Simulation summary

Ge₆Si₃C in I-4m2 by PBEsol -> DOS within ~0.4 eV of EF 0.097 states/eV per atom
Co5Cu3Al2 in Pm by vdW-DF (remark: doubtful: it includes the strain energy of another functional's geometry) -> formation enthalpy 0.11 eV atom⁻¹
(110) Na₅Cl₄Br surface in C2/m, 11.4 Å slab by HISS -> E_vac − E_CBM 1.64 eV
(110) BaSrCdPBi surface in Cmc2₁, 13.3 Å slab by SCAN -> E_vac − E_CBM 2.13 eV
SrCuBi in P63/mmc, (11-20) surface, 6.9 Å film by HSE12 -> E_vac − E_CBM 3.44 eV
Sc2CoSiGe in C2/m, (010) surface, 7.9 Å film by LDA -> DOS within ~0.2 eV of EF 0.965 states/eV per atom
(010) In₂Al₃PAs₄ surface in Cm, 6.1 Å slab by TM -> E_vac − E_CBM 4.78 eV
orthorhombic calcium zirconate, zirconium-site strontium, 1/8 substitution by MACE-MPA-0 (machine-learned potential) -> substitutional energy 5.96 eV
MoRu₃Si₂ in P4/mmm, ruthenium-site platinum (13-fold site), 1/12 substitution by PBEsol -> substitutional energy -0.17 eV
NbRhPt3 in Cmcm, (001) surface, 5.8 Å film by HSE06 (remark: doubtful: it includes the strain energy of another functional's geometry) -> surface energy σ 2.58 J/m^2
Sc2ZrN3 in P-3m1 by r2SCAN -> calculated energy gap 0.00 eV
VMo₂NbSe₈ in P-6m2, selenium-site arsenic (site 4 of 4), 1/24 substitution by r2SCAN (remark: doubtful) -> DOS within ~0.4 eV of EF 0.258 states/eV per atom, spin polarization near the Fermi level 7.73 %, net spin magnetic moment per cell 5.146 μ_B
CuAu-type NiPt, nickel-site vanadium, 1/16 substitution by r²SCAN+rVV10 (remark: doubtful) -> DOS within ~0.4 eV of EF 1.012 states/eV per atom, spin polarization near the Fermi level -57.77 %, net spin magnetic moment per cell 17.4 μ_B, maximum site-projected spin moment 1.051 μ_B
CuZn₂WO₆ in P1, neutral oxygen vacancy defect (site 5 of 6), supercell size: 30 atoms by HSE06 (remark: doubtful: the result may owe much to the strain of another method's geometry) -> calculated max. energy gap near EF 1.230 eV, calculated HOMO-LUMO gap 1.230 eV
(110) Ir₃Ni₇ surface in C2/m, 10.4 Å slab by r2SCAN -> average nearest-neighbor distance 2.454 Å, z_max − z_min of the slab's atomic positions 9.419 Å, shortest interatomic contact 2.409 Å
Rh₂CoNi₅Ag₄ in P1 by PBEsol -> D_calc 10.45 g/cm³, average nearest-neighbor distance 2.493 Å, a-axis lattice constant 5.145 Å, b 5.333 Å, lattice parameter c 6.716 Å, average distance between Co and its 12 nearest neighbours 2.610 Å